DFT results

I₂InRb (C2/c, No. 15); TASK (remark: doubtful); CBM effective mass: 0.46 m_e